ωB97M-V//ωB97X-D3(BJ) run on the gas-phase dissociative ionization e⁻ + Si(NMe2)(OH) → Si(NMe2)⁺ + OH + 2 e⁻ (remark: not checked against measurements) finished: 0 K thermochemical threshold energy = 11.44 eV
rev-vdW-DF2//r2SCAN+rVV10 run on fluorine-modified amorphous HfO2 in which 5.0 out of 6.7 OH per nm² have been substituted by F, removal of one surface atom as HfF4(g), simulation cell with a 1.20 nm² cross-section parallel to the surface (remark: not checked against measurements; a rebuilt layer, which a real surface needn't reach; an upper bound; one patch of a glass that a learned potential made) finished: E_rem, lowest value among the sites found, any ligands sourced from the surface = 4.41 eV
r2SCAN meta-GGA run on cubic AlRu in Pm-3m, cubic, freestanding 1.05 nm thick membrane with (110) surface orientation, made, slab of 5 atomic layers, ordered Cl adlayer (7.9 atoms/nm²) on the top surface, 300 K, transport along [1-10] (remark: not checked against measurements; magnetic here, unlike the bulk, perhaps spuriously; functionals differ widely on its moments; the adsorbed atoms are so close that they probably repel and overlap) finished: ballistic Landauer conductance per unit width at μ − E_F = -0.2 eV = 12.2 G₀/nm, ballistic Landauer conductance per unit width at μ − E_F = -0.1 eV = 11.2 G₀/nm, ballistic Landauer conductance per unit width at μ − E_F = +0.1 eV = 8.62 G₀/nm, ballistic Landauer conductance per unit width at μ − E_F = +0.2 eV = 7.02 G₀/nm
r2SCAN+rVV10//rev-vdW-DF2 run on Sc(acac)3 adsorbed on Al/Sc-terminated Al3Sc(111), acac: acetylacetonate (remark: the same calculation in rev-vdW-DF2 missed its lab check on binding energies) finished: ΔG_ads (harmonic approximation, 200 °C, 10 Pa) = -1.36 eV, ΔG_ads (harmonic approximation, 300 °C, 10 Pa) = -0.98 eV, ΔG_ads (harmonic approximation, 400 °C, 10 Pa) = -0.60 eV
ωB97M-V//ωB97X-D3(BJ) run on gas-phase dissociative electron attachment e⁻ + ZrCl3(OiPr) → ZrCl2(OiPr) + Cl⁻ (remark: not checked against measurements) finished: 0 K thermochemical threshold energy = 1.41 eV
DFT (PBEsol) run on (530)[001] symmetric tilt CSL boundary (Σ = 17) in B1-phase MgO (remark: not checked against measurements; a lower structure may exist) finished: separation work = 1.32 J/m²
DFT-LDA run on B-doped wurtzite AlN with B on 4.17% of cation sites, (0001) growth plane, -3% biaxial strain, disorder represented by a single quasi-random Al46B2N48 supercell (remark: not checked against measurements) finished: lattice parameter a = 2.975 Å, c-axis lattice parameter = 4.994 Å
r2SCAN with HSE06 band edges run on zeta-Nb2O5, Ru_i center (remark: a lower state may be missing; a further charge may be stable) finished: lower limit of the stable charge states = 1 e
G₀W₀@r2SCAN + r2SCAN relaxation energies run on sinoite (Si2ON2), W_i center (remark: a lower state may be missing; spin-orbit coupling matters here, and is left out; less sure for a partly filled d or f shell; an unsure finite-size correction; the host's gap may be too narrow; not converged with the cell's size; not checked against measurements) finished: (-2/-3) CTL above the VBM = 6.21 eV
RPBE//rev-vdW-DF2 run on CH3C(CH2)N(a) → CH2C(CH2)N(a) + H(a) on the Si-terminated (111) face of NiSi2 finished: E_TS − E_IS, with the adsorbed reactant as initial state = 1.11 eV
HSE06 (relaxed in HSE06) run on interstitial O in non-crystalline In-Ga oxide of metal ratio In:Ga = 1:5, peroxide configuration when the defect charge is 0, one O coordinated by two Ga (1.95, 1.98 Å), the other by Ga (1.92 Å) and In (2.58 Å) (remark: a learned potential made the glass; not checked against measurements, and a related check on crystals missed; the RPA puts such levels lower in energy; one site in one model) finished: (0/-2) CTL below the CBM = 1.60 eV
r2SCAN-D4//PBE0-D3(BJ) run on gas-phase reaction Ge(NMe2)2(OH)2 → Ge(NMe2)2(OH) + OH (remark: not checked against measurements) finished: bond strength as the dissociation enthalpy at T = 298 K = 400.5 kJ/mol